According to transition-state theory on HSE06-D3(BJ)//r²SCAN+rVV10, the reaction N-H* + RuO4 → N-RuO3(OH)* (with one of the surface's N pulled off it and onto the Ru in the product's settled form) on aminated monoclinic HfO₂(001) with 3.8 × 10¹⁴ cm⁻² bridging NH₂ and 3.8 × 10¹⁴ cm⁻² bridging OH (surface cell area 1.06 nm², p = 10 Pa) (remark: r2SCAN+rVV10 missed its lab check on sticking probabilities; the slab has a lower form) has a lg(k_rev/s⁻¹), T = 250 °C of -5.4.